First-principles data

Q: What does r2SCAN give for model 3 of the hollow-site C adatom (Si3≡C•) near the polar-face SiO2/4H-SiC interface (0.5 Å into the amorphous SiO2 from interface 1, the Si face, (0001), of 4H-SiC against SiO2, total charge 0, reaction: C• + H2 → C-H + H) (remark: one path at one site in one model; the same calculation in HSE06 missed its lab check)?
A: The ΔETS vs. DB⁰ + H2(g) is 0.44 eV and the asymptotic reaction energy (separated reactants to separated products) is 0.00 eV.